Calculations on BaSrScNbO$_6$ (P4/nmm) (-2.4% uniaxial strain parallel to [110]) with GGA-PBE yield a lattice parameter a of 5.763 Å, a c lattice constant of 8.347 Å, a ρ of 5.499 g/cm³, an average nearest-neighbor distance ⟨d$_{NN}$⟩ of 2.153 Å, a shortest Ba–neighbor distance in the first coordination shell of 2.813 Å and a longest Ba bond length in the first coordination shell of 3.021 Å.
Calculations on NbWO$_4$ (Cmmm) (-0.8% equibiaxial strain in (001)) with GGA-PBE yield a longest W bond length in the first coordination shell of 2.050 Å and a (001) out-of-plane strain of 0.690 %.